Calculated properties

braggite (PdPt3S4), P replacing S (PS), 1 of 16 replaced by vdW-DF2 (remark: doubtful) => net spin magnetic moment per cell 0.001 μB, maximum local spin moment 0.004 μB
Pt6TaV [P4/mmm], neutral vanadium on the Ta site, 32-atom supercell by GGA-PBEsol (remark: doubtful) => net spin magnetic moment per cell 8.869 μB
AgInMg2S4 [Cm], neutral vacant Mg site (VMg) (site 2 of 2), 32-atom supercell by r2SCAN+D3(BJ)-ATM (remark: doubtful: the moment doesn't fit the electron count, so bands are partly filled on this k-mesh) => net spin magnetic moment per cell 0.805 μB, maximum local spin moment 0.207 μB
Bi2O9Si3 [P63/m], Se replacing Bi (SeBi), 1 of 4 replaced by optB88-vdW => net spin magnetic moment per cell 0.999 μB, maximum local spin moment 0.450 μB